{"formula": "clean TiN(100) vs. amorphous Si3N4 (4.3 NH2/nm², 4.3 NH/nm²)", "case": "initial uptake of bis(ethylcyclopentadienyl)ruthenium after the inhibitor 3-hexyne (100 Pa; a layer with a one-molecule gap in each cell wherever it stays), p_precursor = 10 Pa", "xc": "transition-state theory on r2SCAN+rVV10 (no better than guessing on published processes)", "remark": "this method missed its lab check on sticking probabilities; first steps on ideal surfaces, not a film's selectivity; one patch of a glass that a learned potential made; the slab has a lower form; this approach missed its lab check on selectivity; uptake on Si3N4 is rough; uptake on TiN(100) is rough", "log10 of the uptake rate on TiN(100) over that on Si3N4 (150 °C)": 10.9, "log10 of the uptake rate on TiN(100) over that on Si3N4 (250 °C)": 8.9, "log10 of the uptake rate on TiN(100) over that on Si3N4 (350 °C)": 7.6}
{"formula": "the aqueous cleavage of the Si-O bond of Si(OSiH3)2(OH)-OH (a cluster model of SiO2) by HF", "case": "3 further explicit waters, etchant at 1 mol/L, associative path", "xc": "r2SCAN-D4/SMD//B3LYP-D4", "remark": "this method missed its lab check; the change with temperature is unreliable", "log10 of the Eyring rate per bond in s⁻¹ (80 °C, 1 mol/L of etchant)": 4.0}
{"formula": "reaction Ta(CH3)3Cl2* + H* → Ta(CH3)3Cl* + HCl* on Si-terminated TaSi2(10-12)", "xc": "harmonic transition-state theory on optB88-vdW//rev-vdW-DF2", "remark": "the same calculation in rev-vdW-DF2 missed its lab check on barriers", "log10 of the forward rate constant in s⁻¹ (200 °C, per site at unit coverages)": -0.5, "log10 of the forward rate constant in s⁻¹ (300 °C, per site at unit coverages)": 1.9, "log10 of the forward rate constant in s⁻¹ (400 °C, per site at unit coverages)": 3.7, "log10 of the backward rate constant in s⁻¹ (300 °C, per site at unit coverages)": 9.2}
{"formula": "beta-trisilicon tetranitride", "case": "Pd replacing Si, total spin moment of 1 μB in the +1 charge state and 2 μB in the 0 charge state", "xc": "r²SCAN", "remark": "the spin is unsure; such barriers missed their lab check, and real ones can be far lower", "classical capture barrier from the configuration-coordinate curves (hole capture at charge 0) [eV]": 0.09}